Calculated properties

hybrid DFT (HSE06) predicts that Ba4Se2H2F8 (P-1) has a calculated minimum direct band gap of 3.05 eV.

r2SCAN+U+rVV10 gives Ca2Fe2O5 (Pmc21) a magnetic moment per atom of 0.00 μB per atom.

r2SCAN+rVV10 gives Nb3S4 (P63/m) an E_f of -1.31 eV/atom.

As measured, Co5Y (P6/mmm) has a density of 7.69 g/cm³ (hexagonal). DFT (PBE) predicts that CaCu5-type Co5Y has a crystallographic density Dx of 7.69 g cm⁻³, an energy above the lowest-energy combination of other phases of 21 meV atom⁻¹, a cohesive energy of 4.99 eV/atom and a density of states at the Fermi energy of 1.69 per eV per atom.

HSEsol gives LiKS (P4/nmm) an E_f of -1.36 eV/atom.

DFT (r2SCAN) gives TiTlF4 (Imma) a magnetic moment per atom of 0.00 μB per atom.

r2SCAN+rVV10 gives NaSrP (P-62m) a calculated energy band gap of 1.76 eV.

r2SCAN+rVV10 predicts that Th2CN4 (C2/m) has a magnetic moment per atom of 0.00 μB per atom.

a learned potential, which relaxed it where DFT didn't predicts that Mn4BeS5 (P3m1) has a MLIP-relaxed volume of 20.56 Å³ per atom, a formation energy (MLIP relaxation, no DFT) of -1.079 eV/atom and a MLIP E_hull (MLIP-relaxed structure) of 83 meV atom⁻¹.

DFT (r2SCAN) gives cubic perovskite OsKO3 a maximum local moment m_max of 0.98 Bohr magnetons, a magnetization of 0.00 T and an energy of the lowest non-ferromagnetic order relative to the ferromagnetic state of -185 meV per magnetic atom.

DFT (r2SCAN) predicts that NpGeSi (Cc) has a magnetic moment per atom of 0.00 μB per atom.

DFT (r2SCAN) predicts that TiCuCsSe3 (Cmcm) has a crystallographic density Dx of 5.24 g cm⁻³, a cohesive energy of 3.95 eV/atom and a density of states at the Fermi energy of 0.119 per eV per atom.

DFT (r2SCAN) gives OsCrCa2O6 (R3) an average volume per atom of 12.3 Å³ per atom.

DFT (r2SCAN) predicts that Na2MnSO4F2 (C2221) has an average volume per atom of 12.0 Å³ per atom.

When FeCl3 (R-3) is measured, the formation enthalpy is -399 kJ/mol (298 K). r2SCAN+rVV10 predicts that iron(III) chloride (FeCl3) (Pnnm) has an E_f of -1.12 eV/atom.

DFT (r2SCAN) gives LaMnGa (P-62m) an E_f of -0.41 eV/atom.